Computed values

At the r2SCAN+rVV10 level, Ca3Sb2Te2S4 (R-3m, #166) shows a bulk over shear modulus of 1.63, a longitudinal sound speed of 4.17 km/s, a transverse sound speed of 2.42 km/s, a mean sound speed of 2.69 km/s, a Debye temperature of 269 K and a minimum lattice thermal conductivity of 0.57 W/(m K).
At the r2SCAN meta-GGA level, HfNaRb2OF5 (I4mm, #107) shows an energy of formation of -3.38 eV/atom.
According to r2SCAN meta-GGA, ScAl2CON (R-3m) has a calculated least direct gap of 0.92 eV.
At the r2SCAN+rVV10 level, Y2Ag2USe6 (P-1) shows a sizes of spin moments (with spin-orbit coupling, U) of 1.89 μB and a net spin moment (with spin-orbit coupling) of 1.90 μB per formula unit.